With r2SCAN+rVV10, we obtain for ordered Zn0.5Hg0.5S [P21/m, #11] a volume of 23.2 Å³/atom.
With DFT (LDA), we obtain for Au2In2Bi [P3m1] a density of states within about 0.2 eV of the Fermi level of 0.421 states/eV per atom.